DFT results

Compound & Symmetry & System & Theory & Remark & Result \\
\hline
Ga4GeSb2Se & I-4 & - & r²SCAN & - & net magnetization 0.00 μB per atom \\
LaIr$_2$Ga$_2$ & P4/nmm, tetragonal & - & r²SCAN & - & enthalpy of formation -0.82 eV/atom \\
(0 1 1) RbCu$_2$I$_3$ surface & Pnma, orthorhombic & - & r²SCAN & - & surface energy 0.14 J/m2 \\
Hf2ZnAl3 & R-3m & (11-20) surface & r²SCAN & - & vacuum work function 4.28 eV \\
ZrNb5C4 & C2/m & (11-2) surface & DFT-LDA & - & surface energy 2.39 J/m2 \\
KLuZnTe$_3$ & Cmcm, orthorhombic & - & HSE & - & theoretical min. direct gap 2.07 eV \\
BaTi4O9 & Pmmn & - & HSE & - & net magnetization 0.00 μB per atom \\
K₃GdBr₃Cl₃ & R3 & - & HSE & - & theoretical VBM–CBM gap 5.98 eV \\
Na$_2$TiTeO$_6$ & R3, rhombohedral & - & HSE & - & theoretical min. direct gap 4.58 eV; theoretical electronic band gap E$_g$ with SOC included 4.49 eV; density 4.24 g/cm^3; decomposition energy (negative if stable) -35 meV per atom \\
(1 0 0) Ca$_6$SiO$_8$ surface & Fm-3m, cubic & - & r²SCAN & with the NH3 split & NH$_3$ adsorption energy at a metal or metalloid cation site -0.50 eV \\
zincblende GeSi & - & Cu interstitial ($\mathrm{Cu_{i}}$) & r²SCAN & - & relaxation volume of one Cu interstitial 5.9 Å3; Cu-induced change in net cell magnetic moment (one atom added) 0.00 Bohr magnetons \\
Ti$_2$SiN & P6$_3$/mmc, hexagonal & - & r²SCAN & - & enthalpy of formation -1.31 eV/atom \\